PW6B95-D3(BJ)//ωB97X-D3(BJ) gives an intermediate of the gas-phase reaction Al(CH3CH(CH3)O)(CH3)2 + HOSiH2OSiH2OH → Al(OSiH2OSiH2OH)(CH3CH(CH3)O)(CH3) + CH4 (singlet, whose only reacting bonds are the old H-O and the new Al-O and the new H-C; path: direct proton transfer from the second OH; second reactant: a molecular model of a pair of neighbouring silanols; surface modeled: silica) (remark: not checked against measurements) a H − H(separated reactants) at 298 K of -243.7 kJ mol⁻¹.
ωB97M(2)//PBE0-D3(BJ) gives the gas-phase reaction GaEt3(py) → GaEt3 + pyridine (py: pyridine) (remark: this method missed its lab check) a ΔH_diss(298 K) of the bond of 84.0 kJ mol⁻¹.
r2SCAN+rVV10 on r2SCAN geometries gives the recoil ejection of Mo from the surface of uncovered Mo(110) substrate (kick along the outward normal to the Mo atom, which has 10 Mo-Mo bonds to the surface and is outermost, 0.84 nm² cell at 0 K) (remark: the same calculation in r2SCAN missed its lab check on differences between elements' cohesive energies) a neutral Mo removal energy at frozen geometry of 7.75 eV.
r²SCAN gives the O_{i}–O_{i} center in bixbyite In2O3 (Ia-3) (charge 0, C1 symmetry, atom: the other of the defect's two O, with 1 O and 2 In as neighbours) a largest principal self-force constant with all other atoms frozen of 27.9 eV/Å², a middle eigenvalue of the on-site force-constant matrix with all other atoms held fixed of 15.4 eV/Å² and an on-site force constant along the softest direction (all other atoms fixed) of 2.77 eV/Å².
LAK + Landauer transport gives the Σ51 (551)[1-10] symmetric tilt grain boundary in fluorite CoSi2 (remark: the same calculation in r2SCAN missed its lab check on pure metals' clean boundaries; may include another fault beside the boundary; a lower structure may exist; may depend on the cell's size) a RA product of 2.22 fΩ m², a mean electron reflection probability of 64.0 % and an area-normalised Landauer conductance, G/A of 0.2877 ×10¹⁵ S/m².
r²SCAN gives F_{C} in 4H-SiC (C_k site, net magnetic moment 0 μB when the charge is +1 and 1 μB when it is 0) (remark: from an extrapolated curve; such values missed their lab check) a relaxation energy in charge state 0, from the equilibrium geometry of charge state +1 of 0.50 eV and a Huang–Rhys factor for lattice relaxation after the charge-state change +1 → 0, evaluated in charge state 0 of 12.
r²SCAN gives an O atom (bonded to 1 In and 3 Zn; 3.02 Å from the defect) at an O vacancy (charge +2; the missing O was bonded to 1 In and 3 Zn; nearest metals Zn at 1.9 Å, In at 2.1 Å, Zn at 2.2 Å, Zn at 3.1 Å and Zn at 3.2 Å) in amorphous In-Zn oxide (In:Zn = 1:1) (remark: not checked against measurements; a learned potential made the glass; without the cell's charged background, about 0.2 eV higher per unit of positive charge; with the core hole its sign may differ) a ΔEB(O 1s, initial state) with respect to the pristine-film O average of -0.39 eV and an initial-state O 1s core-level shift (CLS) from the same atom's binding energy in the pristine structure of 0.04 eV.
HSE predicts that one N atom replacing one O atom in amorphous In-Ga-Zn oxide (In:Ga:Zn atomic ratio 4:1:1) (O site originally coordinated by four In atoms at 2.05, 2.18, 2.26 and 2.46 Å) (remark: a learned potential made the glass; not checked against measurements, and a related check on crystals missed; the RPA puts such levels lower in energy; one site in one model) has a (1-/1+) level's depth below the conduction band minimum of 0.35 eV.
r²SCAN gives N at the coincidence interface between Ir(111) and bcc Ta(110) (interfacial solute density of one atom per 0.77 nm², 6:5 surface cells in coincidence at 19.5°, tantalum layer strained by 0.8% and -1.3%) (remark: this method missed its lab check; an idealized interface, with no sites tried inside the Ta; the conductor would break within itself first) a change in Griffith work of interfacial separation per solute atom (Rice-Wang, negative if embrittling), solute on the tantalum fracture surface of -1.19 eV and a W_sep(segregated) − W_sep(clean), solute on the Ta free surface of -0.25 J/m².
DD-r2SCAN gives Os on Hf's site in monoclinic HfO2 (P21/c) (net spin 0 μB at charge -2 and 1 μB at charge -3) (remark: one charge is never the lowest (negative U)) an offset ΔQ of the potential energy curve minima for charge states -2 and -3 of 17.74 amu^½ Å and a largest atom displacement on changing charge state, -2/-3 of 1.22 angstrom.
r2SCAN+rVV10 predicts that a single Ni adatom on W(110) has an adatom–W bond length (shortest) at the most stable site of 2.39 angstrom, a Δz from the clean surface's topmost atom, at the most stable binding site of 1.76 angstrom, a Bader charge at the preferred adsorption site of -0.38 e and an absolute value of the Hirshfeld-projected spin moment on the adatom, most stable site of 0.20 Bohr magnetons.
r2SCAN+rVV10 predicts that trimethyl(pyrrolidino)silane adsorbed on Si(100)-(2×1), with one Cl on each dimer atom (molecular adsorbate, areal density 0.85 nm⁻²) has a slab deformation energy of 0.00 eV, an adsorbate deformation energy of 0.01 eV, an interaction energy between the distorted adsorbate and distorted surface of -0.53 eV and a nonlocal vdW term of the adsorption energy of -0.37 eV.
HSE06 (partly with r2SCAN force constants) + T-matrix and Boltzmann transport gives Ru on C's site in C (Fd-3m) (neutral, 1e20 defects/cm³, 300 K, relaxation-time approximation) (remark: the same calculation in r2SCAN missed its lab check; from a small supercell, whose images affect the defect strongly) a phonon frequency at 50% cumulative lattice thermal conductivity of 12 THz and a cutoff phonon mean free path for 50% accumulation of κ_lat of 170 nm.
PBE0-D3(BJ) on r2SCAN+rVV10 geometries predicts that the reaction Si-CH3 + HCl → Si-Cl + CH4 of one molecule with one Si-CH3 bond in Si30C10O55H30 model of organosilicate glass (SiCOH) with a methyl-to-silicon ratio of 1:3 (minimum over the sampled bonds of this type) (remark: barely checked against measurements; the glass is a bond-switching model; probably about 0.2 eV too low, to judge by coupled cluster on molecules) has a ΔE‡ (relative to the separated gas molecule and glass) of 1.59 eV.
HSE predicts that Si_{i} in AlAs (μi = μi(pure element) for every species) (remark: a lower state may be missing; the guest may have taken a host atom's site; not checked against measurements) has a formation energy in the +4 charge state with the Fermi level at the valence band maximum of 1.52 eV and a formation energy in the -2 charge state with the Fermi level at the valence band maximum of 8.34 eV.
r²SCAN predicts that interstitial Na in InGaZnO4 (P2/m) (with its cations ordered, in the lowest form on its migration path) (remark: a rival form or path lies close; not checked against measurements) has a minimum eigenvalue of the elastic dipole tensor P(q = +1), electron chemical potential at the VBM (positive for a defect that expands the host) of 9.2 eV, an elastic dipole P_mid (intermediate eigenvalue, positive for outward expansion of the crystal), charge +1, EF = VBM of 10.6 eV and a maximum eigenvalue of the elastic dipole tensor Pij for q = +1 and EF = E_VBM (positive = expansive) of 13.7 eV.
HISS gives V_{O} in monoclinic ZrO2 (4-fold Zr-coordinated O site, mean distance 2.21 Å, total magnetic moment 0 μB for q = 0 and 1 μB for q = -1) (remark: the host also self-traps holes; such values missed their lab check) a vertical luminescence energy for valence-band hole capture, initial defect charge -1 of 4.95 eV.
HSE06 on r2SCAN+rVV10 geometries predicts that P42/nmc-phase ZrO2 whose cation sites are 6.25% Sc and whose O sites are 1.56% vacant, the vacancies compensating the dopant (in-plane lattice fixed to the polar phase's (001) plane at 0% biaxial strain, most stable orientation of this phase, one Zr30Sc2O63 special quasirandom structure) (remark: the same calculation in r2SCAN+rVV10 missed its lab check) has a ΔE vs. polar Pca21 film of 24.7 meV per formula unit.
transition-state theory on PBEsol predicts that a single adsorbed Ru atom on Ru(0001) with O coadsorbed at 0.25 ML (remark: not checked against measurements; the adatom is metastable, as it's lower once it enters or rearranges the surface; the added element's arrangement is assumed; the prefactor is assumed, and may be tenfold off) has a single-path hopping rate in the most favourable direction at 25 °C of 0.53 s⁻¹, a single-path hopping rate in the most favourable direction at 100 °C of 280 s⁻¹, a single-path hopping rate in the most favourable direction at 250 °C of 390000 s⁻¹ and a single-path hopping rate in the most favourable direction at 400 °C of 2.3e+07 s⁻¹.
scalar-relativistic r2SCAN gives the Sr + Sn system (two neutral atoms in free space) (for the lowest-energy unrestricted determinant found) a mean-square total spin ⟨S²⟩ at a distance of 2.2 Å of 2.01, a mean-square total spin ⟨S²⟩ at a distance of 2.4 Å of 2.01, a mean-square total spin ⟨S²⟩ at a distance of 2.6 Å of 2.47 and a mean-square total spin ⟨S²⟩ at a distance of 2.8 Å of 2.48.
CCSD(T)//ωB97X-D3(BJ) predicts that the ionizing collision of an electron with a free InFBr2 molecule producing InFBr + Br⁺ + 2e (remark: not checked against measurements) has a reaction threshold energy from thermochemistry at 0 K of 14.82 eV.
DFT-LDA gives wurtzite AlN with In on 12.5% of the cation sites and Y on 12.5% of the cation sites (stress-free, one quasi-random Al36In6Y6N48 cell, single domain) (remark: not checked against measurements) a second-order elastic constant C11 of 307 GPa, a second-order elastic constant C12 of 137 GPa, a second-order elastic constant C13 of 120 GPa, a second-order elastic constant C33 of 284 GPa and a second-order elastic constant C44 of 86 GPa.
transition-state theory on ωB97M-V//r2SCAN+rVV10 gives tris(dimethylamino)silane adsorbed on a full inhibitor layer of (dimethylamino)trimethylsilane (bound by SiMe3(NMe2) + H* → SiC3H9* + C2H7N; 2.8 per nm²), less one molecule per cell, on amorphous SiO2 surface with an OH density of 4.1 nm⁻² (1.45 nm² periodic slab, gas held at 10 Pa) (remark: not checked against measurements; one patch of a glass that a learned potential made; the slab has a lower form; with estimated vibrations) a common logarithm of the fraction of sites occupied by the intact molecule at equilibrium at 250 °C, disregarding reactions of -7.4.
ωB97M-V//ωB97X-D3(BJ) predicts that the gas-phase ion-pair formation e⁻ + Cr(acac) → Cr⁺ + acac⁻ + e⁻ (acac: acetylacetonato) (remark: not checked against measurements) has a reaction threshold energy from thermochemistry at 0 K of 7.54 eV.